First-principles data

crystal  system  theory  W-Ge bond length of the newly formed bond in the product [Å]  F-Ge bond length of the newly formed bond in the product [Å]
adsorbate-free Ge(100) reconstructed p(2×2) with buckled dimers  reaction WF6 → WF5* + F* (dissociative adsorption), 1.28 nm² cell  r2SCAN+rVV10  2.60  1.77